Calculated properties

At the PBEsol level, Cr3Fe2Co2 (Cm) shows an average Cr-site bond length (first coordination sphere) of 2.535 Å.